DFT results

At the DFT (r2SCAN) level, Ag migration by the vacancy mechanism in TiSi2 [Cmcm] (on Si's site, paired with a vacancy of Si, axes a < c < b) (remark: not checked against measurements) shows an impurity–vacancy binding energy (positive if attractive) of -0.20 eV. According to RPBE on r2SCAN geometries, Os diffusing by the vacancy mechanism in ZrSi2 (zirconium disilicide) [Cmcm] (on Zr's site, paired with a Zr vacancy, axes c < a < b) (remark: not checked against measurements) has an impurity–vacancy binding energy (positive if attractive) of 0.14 eV.